Relaxed structures from a DFT study of these cases:
- N on O's site with added H near the interface of amorphous HfO2 on amorphous In2O3
- N on O's site near the interface of amorphous HfO2 on amorphous In2O3

They can include metastable forms and reference structures, such as a clean host or a free molecule. Learned potentials proposed many of the starting structures, and made any amorphous part.

A periodic cell (HHf40In52NO157, charge +4), relaxed in r2SCAN:
251
Lattice="11 0 0 0 11 0 0 0 26.2338" pbc="T T T"
Hf 5.234 5.447 0.084
O 10.999 4.423 0.159
O 5.754 9.491 0.25
O 9.466 7.17 0.306
Hf 7.707 8.19 0.255
O 1.019 0.782 0.533
In 9.728 0.188 0.563
O 3.661 6.528 0.56
O 7.628 0.897 0.683
In 1.594 5.662 0.812
O 2.706 3.667 0.923
O 2.686 9.64 1.115
In 0.675 2.796 1.317
In 5.687 0.388 1.374
In 4.285 8.342 1.395
O 3.739 1.265 1.568
O 8.684 9.505 1.598
O 9.848 1.869 1.885
In 7.926 2.792 1.929
O 5.488 4.833 1.941
O 6.614 7.621 1.947
In 10.643 8.429 1.955
O 1.246 7.146 2.326
In 2.125 0.137 2.478
O 6.023 2.194 2.548
In 4.135 3.204 2.562
O 0.766 4.513 2.632
O 8.216 4.607 3.071
O 0.295 10.122 3.197
O 1.247 1.869 3.296
In 6.574 6.033 3.309
In 7.498 9.131 3.321
O 5.766 10.344 3.316
O 4.15 7.76 3.424
O 9.511 7.439 3.473
In 10.161 5.442 3.563
In 10.214 1.276 3.946
O 8.172 1.748 4.043
In 2.421 6.614 3.957
O 3.336 4.637 4.059
In 6.17 1.13 4.495
O 4.199 2.157 4.527
In 1.449 3.607 4.484
O 2.749 10.615 4.588
O 10.257 3.397 4.83
O 6.831 7.655 4.78
O 8.738 9.879 4.8
In 4.392 9.209 4.945
In 8.134 3.695 5.135
O 0.833 5.662 5.074
O 6.296 5.084 5.166
In 0.917 9.672 5.188
In 8.995 7.791 5.527
O 2.399 8.082 5.55
O 9.02 5.683 5.635
In 4.681 3.879 5.675
O 10.796 0.507 5.826
O 6.565 2.607 5.997
In 3.267 1.051 6.121
O 5.207 10.889 6.111
O 1.848 2.76 6.386
In 6.114 6.656 6.61
In 10.686 4.971 6.713
O 10.713 8.799 6.693
In 9.071 10.514 6.75
O 4.193 5.478 7.004
O 4.792 8.314 6.966
O 7.92 8.632 7.208
In 2.935 7.115 7.319
O 4.224 2.574 7.427
In 0.38 1.673 7.551
O 2.059 0.032 7.696
O 10.065 3.264 7.72
O 1.487 5.458 7.89
O 7.599 0.425 7.961
In 6.178 1.962 7.962
In 6.007 9.807 8.002
In 2.866 3.916 8.299
O 9.61 5.937 8.414
O 10.221 0.039 8.542
O 6.581 6.6 8.629
In 0.629 9.503 8.624
O 7.055 3.654 8.677
In 8.391 7.621 9
O 2.005 7.884 9.045
O 5.052 0.474 9.092
O 1.62 2.382 9.262
In 9.011 4.045 9.376
In 0.457 6.377 9.472
In 2.925 0.704 9.559
In 6.002 5 9.836
O 7.253 9.421 9.76
O 3.975 4.643 9.894
O 10.362 8.174 9.859
In 8.628 0.205 9.979
O 9.51 2.181 10.408
O 4.535 9.191 10.38
O 1.5 10.258 10.503
O 10.717 4.946 10.716
In 0.452 2.846 10.998
In 2.722 8.635 11.042
O 7.712 4.361 11.171
O 7.996 7.23 11.164
In 5.398 0.087 11.261
In 6.11 8.16 11.257
O 3.675 1.149 11.442
O 7.273 0.978 11.497
O 5.579 6.156 11.62
O 9.522 10.241 11.791
O 1.961 4.018 11.915
In 3.671 5.203 11.94
In 9.7 8.116 11.886
O 2.255 6.901 12.058
In 8.309 2.656 12.253
O 1.021 1.486 12.55
In 0.603 10.466 12.538
O 6.205 9.699 12.644
In 7.642 5.75 12.7
O 10.219 3.391 12.846
In 0.262 5.168 12.859
In 2.963 2.301 13.067
O 4.608 3.552 13.053
O 2.608 9.481 13.199
O 9.539 6.497 13.314
O 0.167 8.522 13.282
In 7.944 10.618 13.28
O 9.035 1.364 13.85
O 7.151 3.302 14.03
O 3.608 5.71 14.101
Hf 2.452 7.611 14.084
N 4.71 7.729 14.165
Hf 10.995 2.121 14.427
O 1.44 3.54 14.373
O 6.718 5.779 14.512
O 0.426 0.107 14.639
O 0.828 6.277 14.576
O 3.733 0.982 14.68
O 8.67 9.092 14.69
Hf 5.367 4.187 14.776
Hf 10.341 7.94 15.123
O 6.923 0.347 15.151
O 5.337 7.87 15.218
In 2.313 10.539 15.171
Hf 7.973 2.231 15.549
O 9.789 3.394 15.509
Hf 2.224 5.026 15.572
O 1.3 8.63 15.588
O 3.506 3.588 16.037
H 4.444 8.937 16.047
O 5.934 2.592 16.248
O 9.161 6.406 16.212
O 2.908 6.865 16.232
Hf 5.036 0.722 16.26
Hf 7.048 6.66 16.357
O 3.856 9.642 16.424
O 9.248 0.83 16.463
O 0.966 1.858 16.475
Hf 8.096 10.129 16.48
O 5.543 5.269 16.622
O 9.991 9.198 16.909
Hf 9.754 4.617 17.044
O 7.078 8.464 17.134
O 1.039 4.643 17.187
O 8.08 3.446 17.288
Hf 10.988 0.511 17.541
Hf 2.196 8.18 17.528
O 6.306 10.833 17.54
O 3.596 1.016 17.661
Hf 2.495 2.769 17.668
O 1.508 10.162 17.765
Hf 6.239 4.023 17.996
O 0.457 7.256 18.05
O 7.361 5.755 18.233
O 4.364 3.334 18.493
O 8.496 10.245 18.65
O 10.308 4.358 18.949
Hf 9.929 8.538 18.913
O 1.375 1.425 19.002
O 9.95 1.493 18.995
Hf 6.535 9.446 19.043
O 2.834 6.319 19.186
O 5.522 7.726 19.335
Hf 0.953 5.635 19.35
O 2.937 8.872 19.366
Hf 2.874 10.93 19.405
O 2.014 3.76 19.494
O 8.222 7.847 19.531
O 4.914 10.518 19.845
Hf 0.126 2.796 20.116
O 6.036 4.396 20.081
Hf 6.954 6.416 20.246
O 10.527 9.893 20.207
Hf 8.811 0.497 20.361
O 7.115 1.704 20.493
Hf 4.062 3.454 20.451
O 10.99 7.308 20.515
Hf 3.826 7.391 20.497
O 3.599 1.51 20.73
O 7.16 10.123 20.961
O 8.409 5.113 21.121
O 0.296 4.822 21.201
O 9.47 2.387 21.289
O 1.874 10.57 21.264
Hf 5.579 0.609 21.467
O 5.373 6.66 21.602
Hf 7.413 3.419 21.704
O 3.205 4.689 21.771
Hf 0.766 8.952 21.759
O 1.013 2.323 21.929
Hf 9.792 6.363 22.028
O 7.798 7.451 22.002
O 2.518 7.753 22.017
O 5.326 2.732 22.068
O 9.258 0.014 22.288
O 9.949 8.424 22.686
O 4.202 10.803 22.682
Hf 2.412 0.939 22.785
Hf 7.989 9.467 22.854
Hf 1.286 4.289 22.974
O 6.441 4.726 23.075
Hf 10.149 1.654 23.227
O 0.425 6.301 23.308
O 6.721 0.209 23.417
O 8.114 2.691 23.414
Hf 4.404 4.325 23.452
Hf 6.554 6.701 23.497
O 6.139 8.722 23.635
O 2.914 2.767 23.674
O 0.744 0.487 23.801
O 10.641 3.559 23.843
O 1.113 8.907 23.844
O 8.918 6.206 23.965
Hf 2.564 7.21 24.108
O 4.625 6.287 24.164
O 2.523 5.149 24.311
Hf 4.994 10.225 24.495
O 3.089 0.383 24.805
Hf 10.411 7.819 24.764
O 8.532 8.989 24.795
O 9.264 1.032 24.949
O 3.484 8.848 24.904
Hf 7.336 1.724 25.018
In 9.344 4.588 25.23
O 4.926 3.741 25.345
O 5.42 1.058 25.499
Hf 1.733 10.071 25.548
O 6.753 6.569 25.627
O 1.209 7.216 25.654
In 3.482 2.183 25.807
O 7.807 3.495 26.098
O 10.854 9.443 26.213

A periodic cell (HHf40In52NO157, charge +6), relaxed in r2SCAN:
251
Lattice="11 0 0 0 11 0 0 0 26.2338" pbc="T T T"
Hf 5.229 5.448 0.109
O 0.029 4.455 0.165
O 9.472 7.182 0.308
Hf 7.709 8.207 0.28
O 5.761 9.5 0.255
O 1.029 0.808 0.539
In 9.731 0.22 0.575
O 3.662 6.541 0.576
O 7.635 0.924 0.703
In 1.605 5.699 0.824
O 2.728 3.696 0.928
O 2.688 9.664 1.122
In 0.699 2.831 1.327
In 5.694 0.404 1.378
In 4.285 8.362 1.389
O 3.75 1.286 1.572
O 8.696 9.527 1.61
O 9.868 1.912 1.878
In 7.942 2.824 1.95
O 5.504 4.855 1.968
O 6.643 7.642 1.974
In 10.649 8.461 1.966
O 1.257 7.189 2.329
In 2.137 0.166 2.479
O 6.036 2.218 2.545
In 4.145 3.222 2.568
O 0.798 4.556 2.65
O 8.234 4.64 3.102
O 0.293 10.167 3.201
O 1.273 1.905 3.301
In 6.58 6.061 3.339
In 7.504 9.154 3.329
O 5.771 10.362 3.309
O 4.179 7.759 3.413
O 9.537 7.46 3.489
In 10.19 5.469 3.594
In 10.244 1.313 3.937
In 2.437 6.628 3.935
O 8.204 1.773 4.037
O 3.365 4.665 4.069
In 6.198 1.162 4.466
O 4.218 2.184 4.529
In 1.479 3.635 4.498
O 2.769 10.64 4.582
O 10.29 3.427 4.842
O 6.848 7.689 4.812
O 8.712 9.887 4.839
In 4.404 9.227 4.909
In 8.174 3.729 5.146
O 0.882 5.68 5.119
O 6.334 5.134 5.22
In 0.935 9.694 5.176
In 9.001 7.808 5.526
O 2.41 8.109 5.515
In 4.709 3.917 5.664
O 9.062 5.709 5.685
O 10.823 0.528 5.817
O 6.597 2.64 5.965
In 3.293 1.073 6.114
O 5.247 10.917 6.064
O 1.875 2.788 6.406
In 6.109 6.696 6.655
O 10.705 8.824 6.68
In 9.122 10.546 6.747
In 10.733 4.973 6.756
O 4.807 8.346 6.948
O 4.231 5.504 7.035
In 2.911 7.097 7.255
O 7.922 8.612 7.282
O 4.27 2.613 7.397
In 0.416 1.667 7.544
O 2.076 0.046 7.676
O 10.088 3.239 7.736
In 6.061 9.88 7.845
O 7.646 0.461 7.941
In 6.218 1.991 7.902
O 1.517 5.447 7.96
In 2.87 3.884 8.283
O 9.7 5.888 8.455
O 10.246 0.026 8.56
In 0.654 9.486 8.593
O 7.104 3.672 8.663
O 6.524 6.67 8.783
In 8.543 7.526 8.945
O 5.032 0.492 8.967
O 2.045 7.918 8.953
O 1.637 2.347 9.273
In 9.049 4.021 9.398
In 2.922 0.671 9.578
In 0.615 6.336 9.648
O 7.115 9.621 9.8
O 3.978 4.552 9.916
In 5.991 4.877 9.879
O 10.413 8.139 9.871
In 8.685 0.181 10.005
O 4.488 9.185 10.366
O 9.446 2.136 10.463
O 1.52 10.23 10.477
In 6.065 7.927 10.63
O 10.668 4.818 10.691
In 0.451 2.765 10.999
In 2.686 8.53 10.979
In 5.513 10.988 10.995
O 7.995 7.246 11.073
O 7.651 4.338 11.243
O 3.819 1.071 11.435
O 5.505 6.159 11.61
O 1.808 6.728 11.621
O 7.274 0.835 11.679
O 9.57 10.185 11.822
O 1.942 3.919 11.925
In 3.558 5.192 11.903
In 9.709 8.073 11.882
In 8.312 2.654 12.305
O 1.076 1.407 12.503
In 0.737 10.369 12.541
O 6.307 9.318 12.628
In 7.495 5.833 12.703
In 0.192 5.155 12.791
O 10.254 3.329 12.871
In 3.03 2.204 13.045
O 2.638 9.237 13.022
O 4.538 3.651 13.196
O 9.428 6.476 13.279
O 0.179 8.413 13.345
In 8.054 10.603 13.326
N 5.413 8.66 13.418
O 9.062 1.357 13.878
O 3.272 5.956 13.862
O 7.219 3.35 14.115
Hf 2.131 7.63 14.093
Hf 0.055 2.027 14.385
O 1.537 3.386 14.382
O 0.458 0.008 14.549
O 6.556 5.916 14.563
O 0.65 6.18 14.623
O 5.578 8.84 14.583
O 3.693 0.842 14.704
O 8.651 9.064 14.69
Hf 5.468 4.122 14.867
O 6.949 0.337 15.132
Hf 10.254 7.886 15.192
Hf 2.257 4.968 15.443
O 9.885 3.269 15.538
Hf 8.049 2.195 15.602
O 1.193 8.588 15.675
In 2.148 10.726 15.675
H 4.276 8.904 15.924
O 3.577 3.616 16.036
Hf 5.043 0.704 16.234
O 9.168 6.32 16.235
O 2.889 6.84 16.151
O 5.992 2.522 16.303
O 9.247 0.742 16.5
O 1.01 1.629 16.479
Hf 7.122 6.531 16.505
O 3.761 9.496 16.494
Hf 8.032 10.073 16.498
O 5.593 5.165 16.712
O 9.891 9.09 16.945
Hf 9.912 4.562 17.002
O 1.094 4.465 17.065
O 6.976 8.374 17.073
O 8.143 3.489 17.272
O 6.251 10.744 17.507
O 3.532 0.954 17.586
Hf 2.204 8.073 17.562
Hf 10.9 0.457 17.705
Hf 2.489 2.794 17.662
O 1.475 10.113 17.776
Hf 6.286 3.936 18.094
O 0.406 7.168 18.058
O 7.356 5.703 18.35
O 4.37 3.24 18.512
O 8.448 10.246 18.644
O 10.371 4.382 18.934
Hf 9.892 8.488 18.941
O 1.346 1.436 19.025
O 9.885 1.564 19.019
O 2.789 6.373 19.102
Hf 6.489 9.426 19.073
O 5.477 7.712 19.349
Hf 0.931 5.662 19.447
O 2.9 8.873 19.408
Hf 2.863 10.924 19.444
O 2.016 3.781 19.497
O 8.144 7.873 19.537
O 4.894 10.533 19.849
O 5.978 4.401 20.128
O 10.547 9.935 20.097
Hf 0.117 2.812 20.157
Hf 6.917 6.422 20.317
Hf 8.756 0.522 20.377
O 7.08 1.737 20.473
Hf 4.033 3.446 20.473
O 10.951 7.316 20.537
Hf 3.792 7.369 20.511
O 3.57 1.503 20.754
O 7.133 10.142 20.967
O 8.393 5.116 21.137
O 0.269 4.823 21.245
O 9.448 2.399 21.311
O 1.845 10.59 21.279
Hf 5.559 0.62 21.498
O 5.339 6.706 21.64
Hf 7.389 3.432 21.736
O 3.198 4.74 21.757
Hf 0.757 8.97 21.772
O 1.001 2.342 21.949
O 7.784 7.458 22.024
O 2.471 7.746 22.012
O 5.3 2.731 22.094
Hf 9.757 6.368 22.081
O 9.261 0.011 22.266
O 9.937 8.441 22.688
O 4.18 10.797 22.687
Hf 2.4 0.956 22.809
Hf 7.975 9.485 22.875
Hf 1.264 4.295 23.024
O 6.42 4.758 23.064
Hf 10.127 1.663 23.247
O 0.395 6.308 23.348
O 6.704 0.226 23.404
O 8.092 2.701 23.429
Hf 4.388 4.354 23.463
Hf 6.544 6.722 23.547
O 6.133 8.739 23.647
O 2.892 2.798 23.676
O 0.729 0.508 23.818
O 1.111 8.932 23.841
O 10.618 3.564 23.874
O 8.882 6.217 23.988
Hf 2.559 7.235 24.125
O 4.62 6.304 24.194
O 2.52 5.173 24.324
Hf 4.988 10.239 24.506
O 3.086 0.408 24.809
Hf 10.409 7.851 24.781
O 8.524 9 24.802
O 9.236 1.022 24.947
O 3.481 8.868 24.915
Hf 7.325 1.757 25.049
O 4.937 3.749 25.341
In 9.35 4.632 25.281
O 5.42 1.066 25.506
Hf 1.73 10.095 25.564
O 6.744 6.583 25.662
O 1.217 7.258 25.666
In 3.487 2.2 25.819
O 7.813 3.521 26.118
O 10.849 9.47 26.215

A periodic cell (HHf40In52NO157, charge +4, net moment 2 μB), relaxed in r2SCAN:
251
Lattice="11 0 0 0 11 0 0 0 26.2338" pbc="T T T"
Hf 5.235 5.446 0.083
O 10.994 4.423 0.164
O 9.468 7.171 0.306
Hf 7.71 8.188 0.254
O 5.753 9.492 0.251
O 1.018 0.783 0.533
In 9.729 0.187 0.563
O 3.661 6.526 0.557
O 7.629 0.897 0.684
In 1.594 5.66 0.81
O 2.706 3.667 0.921
O 2.684 9.642 1.112
In 0.675 2.795 1.316
In 5.687 0.39 1.373
In 4.282 8.342 1.388
O 3.739 1.267 1.568
O 8.687 9.505 1.598
O 9.848 1.867 1.887
In 7.928 2.792 1.928
O 5.488 4.834 1.943
O 6.617 7.622 1.946
In 10.647 8.429 1.951
O 1.248 7.143 2.323
In 2.125 0.136 2.475
O 6.024 2.195 2.547
In 4.136 3.206 2.562
O 0.771 4.51 2.633
O 8.216 4.607 3.073
O 0.299 10.119 3.198
O 1.248 1.867 3.297
In 6.573 6.036 3.31
In 7.497 9.135 3.318
O 5.766 10.348 3.317
O 4.149 7.762 3.418
O 9.516 7.435 3.467
In 10.164 5.439 3.56
In 10.215 1.275 3.947
O 8.174 1.75 4.045
In 2.422 6.615 3.955
O 3.34 4.64 4.06
In 6.172 1.136 4.494
O 4.2 2.162 4.528
In 1.453 3.605 4.484
O 2.753 10.617 4.588
O 10.26 3.398 4.832
O 6.831 7.66 4.776
O 8.745 9.883 4.794
In 4.395 9.21 4.937
In 8.135 3.699 5.135
O 0.836 5.661 5.073
O 6.299 5.095 5.173
In 0.922 9.673 5.19
In 9.001 7.791 5.513
O 2.401 8.081 5.55
O 9.025 5.684 5.635
In 4.683 3.886 5.677
O 10.802 0.508 5.826
O 6.566 2.614 5.995
In 3.269 1.055 6.12
O 5.21 10.893 6.106
O 1.849 2.759 6.387
In 6.118 6.667 6.617
In 10.691 4.962 6.708
O 10.716 8.799 6.694
In 9.078 10.513 6.746
O 4.201 5.483 7.013
O 4.794 8.321 6.96
O 7.92 8.623 7.188
In 2.938 7.117 7.321
O 4.229 2.58 7.424
In 0.385 1.67 7.554
O 2.065 0.028 7.694
O 10.07 3.261 7.724
O 7.605 0.438 7.948
O 1.493 5.451 7.89
In 6.186 1.979 7.965
In 6.009 9.828 7.977
In 2.871 3.912 8.306
O 9.617 5.931 8.407
O 10.223 0.035 8.541
In 0.634 9.499 8.628
O 7.06 3.681 8.663
O 6.565 6.63 8.653
In 8.412 7.618 8.975
O 5.062 0.488 9.09
O 2.009 7.875 9.052
O 1.625 2.374 9.266
In 9.015 4.048 9.379
In 0.462 6.371 9.471
In 2.929 0.69 9.561
O 7.271 9.424 9.717
O 3.989 4.627 9.903
In 6.008 5.01 9.85
O 10.366 8.168 9.856
In 8.629 0.213 9.976
O 9.504 2.185 10.407
O 4.52 9.205 10.351
O 1.498 10.25 10.501
O 10.72 4.941 10.715
In 0.448 2.83 11.004
O 8.001 7.205 11.134
In 6.13 8.16 11.14
In 2.726 8.634 11.061
O 7.697 4.367 11.172
In 5.4 0.087 11.259
O 7.268 0.989 11.491
O 3.664 1.121 11.451
O 5.561 6.191 11.642
O 9.513 10.24 11.779
O 1.955 4 11.917
In 3.671 5.174 11.946
In 9.679 8.11 11.879
O 2.295 6.893 12.081
In 8.297 2.664 12.259
In 0.593 10.451 12.538
O 1.013 1.47 12.559
O 6.247 9.665 12.571
In 7.624 5.753 12.712
O 10.214 3.38 12.847
In 0.252 5.159 12.86
O 4.627 3.507 13.04
In 2.957 2.286 13.072
O 2.568 9.448 13.191
O 9.527 6.482 13.309
O 0.124 8.523 13.283
In 7.939 10.609 13.278
O 9.019 1.363 13.846
O 7.162 3.358 14.04
O 3.573 5.616 14.106
Hf 2.515 7.559 14.112
N 4.699 8.027 14.291
Hf 10.979 2.102 14.439
O 1.424 3.515 14.376
O 6.643 5.833 14.496
O 0.846 6.281 14.557
O 0.418 0.091 14.651
O 3.726 0.95 14.684
O 8.663 9.094 14.697
Hf 5.327 4.218 14.769
O 6.91 0.358 15.142
Hf 10.346 7.945 15.12
O 5.558 8.111 15.177
In 2.312 10.502 15.153
Hf 7.956 2.238 15.541
O 9.781 3.393 15.518
Hf 2.199 4.991 15.573
O 1.323 8.606 15.583
O 3.491 3.567 16.047
H 4.481 9.034 16.124
O 5.92 2.6 16.241
O 9.149 6.401 16.192
O 2.925 6.843 16.224
Hf 5.027 0.742 16.266
Hf 7.038 6.668 16.362
O 9.237 0.83 16.457
O 0.957 1.849 16.483
O 3.821 9.645 16.504
Hf 8.085 10.13 16.474
O 5.536 5.276 16.633
O 9.998 9.218 16.906
Hf 9.723 4.615 17.054
O 1.01 4.646 17.195
O 7.134 8.445 17.185
O 8.066 3.424 17.295
Hf 10.978 0.494 17.539
Hf 2.206 8.159 17.539
O 6.288 10.805 17.522
O 3.593 1.02 17.676
Hf 2.483 2.754 17.681
O 1.495 10.139 17.789
Hf 6.233 4.021 17.996
O 0.445 7.254 18.04
O 7.382 5.744 18.226
O 4.359 3.334 18.497
O 8.489 10.249 18.653
Hf 9.929 8.54 18.907
O 1.369 1.414 19.008
O 9.947 1.486 18.994
O 10.289 4.353 18.957
Hf 6.536 9.44 19.048
O 2.818 6.326 19.155
Hf 0.94 5.629 19.338
O 5.521 7.716 19.333
O 2.938 8.86 19.382
Hf 2.869 10.918 19.406
O 2.006 3.757 19.495
O 8.235 7.839 19.552
O 4.914 10.518 19.843
Hf 0.119 2.79 20.114
O 6.035 4.396 20.08
Hf 6.96 6.412 20.247
O 10.522 9.889 20.21
Hf 8.81 0.493 20.363
O 7.113 1.701 20.494
Hf 4.062 3.448 20.453
O 10.994 7.305 20.51
Hf 3.821 7.367 20.495
O 3.595 1.505 20.734
O 7.158 10.119 20.966
O 8.408 5.11 21.126
O 0.293 4.82 21.199
O 9.467 2.384 21.29
O 1.872 10.566 21.267
Hf 5.577 0.605 21.465
O 5.378 6.659 21.603
Hf 7.412 3.416 21.706
O 3.212 4.703 21.759
Hf 0.768 8.945 21.754
O 1.01 2.32 21.928
Hf 9.792 6.364 22.024
O 7.798 7.449 22.009
O 2.522 7.745 22.016
O 5.326 2.731 22.067
O 9.257 0.012 22.291
O 9.951 8.423 22.684
O 4.202 10.8 22.683
Hf 2.413 0.938 22.782
Hf 7.99 9.465 22.855
Hf 1.284 4.288 22.968
O 6.441 4.723 23.078
Hf 10.15 1.652 23.227
O 0.425 6.3 23.304
O 6.721 0.208 23.42
O 8.117 2.693 23.416
Hf 4.404 4.327 23.449
Hf 6.554 6.699 23.498
O 6.141 8.721 23.642
O 2.916 2.769 23.663
O 0.746 0.487 23.805
O 10.646 3.557 23.844
O 1.115 8.905 23.841
O 8.921 6.205 23.965
Hf 2.566 7.209 24.107
O 4.625 6.287 24.165
O 2.523 5.147 24.304
Hf 4.995 10.225 24.495
O 3.09 0.386 24.804
Hf 10.413 7.816 24.761
O 8.536 8.989 24.796
O 3.484 8.849 24.905
O 9.266 1.033 24.951
Hf 7.337 1.722 25.017
In 9.343 4.584 25.227
O 4.925 3.742 25.343
O 5.42 1.059 25.5
Hf 1.732 10.074 25.542
O 6.755 6.567 25.628
O 1.209 7.211 25.651
In 3.484 2.184 25.805
O 7.806 3.495 26.099
O 10.857 9.442 26.211

A periodic cell (HHf40In52NO157, charge +6), relaxed in HSE06:
251
Lattice="11 0 0 0 11 0 0 0 26.2338" pbc="T T T"
O 10.85 9.488 0.018
Hf 5.212 5.476 0.102
O 0.02 4.429 0.17
Hf 7.689 8.234 0.309
O 5.744 9.518 0.288
O 9.452 7.219 0.353
O 1.034 0.837 0.54
O 3.635 6.583 0.522
In 9.698 0.217 0.567
O 7.626 0.926 0.691
In 1.571 5.671 0.885
O 2.717 3.696 0.952
O 2.674 9.697 1.165
In 0.68 2.821 1.341
In 5.692 0.424 1.387
In 4.256 8.382 1.389
O 3.75 1.301 1.585
O 8.688 9.543 1.643
O 9.862 1.879 1.883
In 7.953 2.815 1.95
O 5.473 4.901 1.968
O 6.647 7.649 2.003
In 10.645 8.471 2.007
O 1.241 7.171 2.363
In 2.139 0.188 2.522
O 6.039 2.241 2.533
In 4.154 3.243 2.573
O 0.761 4.536 2.659
O 8.244 4.633 3.098
O 0.315 10.156 3.225
O 1.252 1.911 3.311
In 6.617 6.052 3.334
O 5.787 10.399 3.32
O 4.139 7.828 3.41
In 7.485 9.164 3.355
O 9.552 7.455 3.513
In 10.191 5.474 3.622
In 10.234 1.339 3.962
O 8.197 1.789 4.029
In 2.438 6.648 3.958
O 3.35 4.678 4.068
In 6.193 1.189 4.469
O 4.229 2.213 4.529
In 1.482 3.636 4.502
O 2.759 10.665 4.615
O 10.282 3.43 4.849
O 6.865 7.667 4.816
In 4.382 9.258 4.925
O 8.678 9.872 4.874
In 8.169 3.736 5.139
O 0.888 5.663 5.121
O 6.338 5.132 5.21
In 0.932 9.71 5.199
In 8.998 7.807 5.536
O 2.407 8.116 5.526
In 4.707 3.939 5.665
O 9.079 5.705 5.685
O 10.799 0.528 5.822
O 6.611 2.645 5.973
In 3.305 1.094 6.13
O 5.24 10.937 6.064
O 1.877 2.759 6.393
In 6.1 6.705 6.648
In 10.745 4.942 6.747
O 10.7 8.832 6.674
In 9.126 10.528 6.767
O 4.825 8.368 6.938
O 4.254 5.543 7.007
In 2.92 7.1 7.251
O 7.93 8.595 7.318
O 4.28 2.642 7.379
In 0.435 1.645 7.554
O 2.065 0.05 7.69
O 10.124 3.216 7.728
In 6.209 1.982 7.896
O 1.556 5.412 7.93
In 6.064 9.879 7.855
O 7.634 0.442 7.951
In 2.884 3.853 8.331
O 9.712 5.843 8.438
O 10.241 0.014 8.563
In 0.641 9.475 8.612
O 7.131 3.6 8.718
O 6.524 6.65 8.785
In 8.538 7.447 8.932
O 2.043 7.934 8.909
O 4.999 0.477 8.953
O 1.653 2.324 9.3
In 9.094 3.982 9.387
In 2.898 0.618 9.606
In 0.649 6.305 9.594
O 10.407 8.087 9.827
O 7.034 9.649 9.85
O 4.049 4.461 9.924
In 6.042 4.856 9.892
In 8.668 0.215 10.003
O 9.477 2.142 10.477
O 4.481 9.155 10.544
O 1.536 10.16 10.506
O 10.73 4.782 10.647
In 6.056 7.905 10.684
In 5.531 0.002 10.972
In 0.481 2.767 11.041
In 2.66 8.437 11.026
O 7.987 7.247 11.078
O 7.736 4.38 11.223
O 3.805 1 11.445
O 1.914 6.547 11.397
O 5.536 6.103 11.611
O 7.26 0.885 11.689
O 9.516 10.242 11.736
In 9.67 8.143 11.8
In 3.622 5.137 11.911
O 2.011 3.886 11.98
In 8.364 2.706 12.293
O 1.081 1.381 12.508
In 0.834 10.349 12.591
In 0.303 5.237 12.711
In 7.615 5.807 12.734
O 6.397 9.315 12.831
O 10.333 3.394 12.884
In 3.054 2.17 13.035
O 2.53 9.022 13.067
O 4.606 3.548 13.167
O 9.545 6.495 13.253
O 10.974 8.594 13.271
In 8.139 10.664 13.306
O 4.872 8.181 13.662
O 9.072 1.431 13.855
N 5.669 9.059 13.869
O 7.263 3.55 14.077
O 3.635 5.812 14.087
Hf 0.069 2.013 14.415
O 1.607 3.268 14.407
O 0.997 6.306 14.43
O 6.639 6.07 14.544
Hf 2.787 7.695 14.546
O 0.532 0.009 14.58
O 3.692 0.793 14.688
O 8.665 9.158 14.746
Hf 5.414 4.345 14.792
Hf 10.383 7.935 15.029
O 6.942 0.512 15.126
Hf 2.226 4.883 15.421
O 9.919 3.324 15.533
Hf 8.066 2.334 15.556
O 1.23 8.508 15.717
In 2.153 10.802 15.813
O 3.603 3.577 16.047
Hf 5.047 0.964 16.134
O 3.578 9.094 16.099
O 9.299 6.363 16.21
O 6.045 2.706 16.263
H 4.515 9.233 16.315
O 2.861 6.621 16.422
Hf 7.954 10.172 16.447
O 9.22 0.816 16.456
O 0.973 1.595 16.537
Hf 7.245 6.58 16.48
O 5.632 5.299 16.688
O 1.078 4.378 17.023
Hf 9.941 4.588 17.026
O 9.9 9.29 17.047
O 7.053 8.393 17.062
O 5.863 10.511 17.218
O 8.146 3.596 17.258
O 3.481 0.922 17.504
Hf 2.44 2.773 17.656
Hf 2.185 8.024 17.653
Hf 10.779 0.37 17.762
O 1.526 10.098 17.799
Hf 6.268 4.041 18.058
O 0.403 7.143 18.144
O 7.409 5.777 18.356
O 4.382 3.21 18.507
O 8.084 10.572 18.54
Hf 9.924 8.478 18.908
O 9.836 1.68 18.96
O 10.409 4.449 18.967
Hf 6.391 9.512 19.007
O 1.322 1.43 19.055
O 2.784 6.399 19.237
O 5.482 7.748 19.378
O 2.977 8.887 19.409
Hf 2.816 10.942 19.446
O 2.002 3.797 19.5
O 8.139 8.03 19.529
Hf 0.943 5.686 19.567
O 10.412 10.18 19.697
O 4.869 10.651 19.802
Hf 0.096 2.823 20.135
O 5.963 4.479 20.104
Hf 8.682 0.603 20.297
Hf 6.96 6.509 20.294
O 7.022 1.817 20.487
Hf 4.024 3.471 20.457
Hf 3.834 7.404 20.583
O 10.981 7.429 20.614
O 3.52 1.532 20.785
O 7.065 10.196 20.965
O 8.386 5.186 21.163
O 9.422 2.432 21.286
O 0.246 4.863 21.302
O 1.784 10.547 21.275
Hf 5.541 0.657 21.496
Hf 7.367 3.493 21.74
O 5.398 6.731 21.66
O 3.191 4.758 21.764
O 0.968 2.358 21.948
O 7.822 7.519 22.043
Hf 0.851 8.925 21.965
O 5.274 2.787 22.089
Hf 9.758 6.419 22.138
O 2.548 7.769 22.127
O 9.259 0.017 22.167
O 4.165 10.812 22.685
Hf 2.385 0.983 22.792
O 9.967 8.486 22.766
Hf 7.975 9.536 22.871
Hf 1.264 4.299 23.049
O 6.421 4.777 23.103
Hf 10.105 1.659 23.201
O 6.696 0.251 23.413
O 8.082 2.7 23.41
O 0.418 6.356 23.369
Hf 4.384 4.364 23.461
Hf 6.551 6.757 23.552
O 6.122 8.768 23.645
O 2.872 2.811 23.674
O 0.709 0.481 23.76
O 10.612 3.552 23.872
O 8.9 6.219 24.025
O 1.151 8.911 23.962
O 4.628 6.315 24.203
O 2.53 5.165 24.34
Hf 2.583 7.22 24.268
Hf 4.976 10.257 24.51
O 3.07 0.447 24.802
O 8.493 9.001 24.814
O 9.227 0.997 24.915
Hf 10.397 7.861 24.854
Hf 7.325 1.753 25.037
O 3.488 8.905 24.991
O 4.918 3.768 25.349
In 9.359 4.595 25.272
O 5.414 1.076 25.512
Hf 1.734 10.159 25.626
O 6.729 6.613 25.671
O 1.177 7.203 25.735
In 3.491 2.219 25.835
O 7.834 3.503 26.118
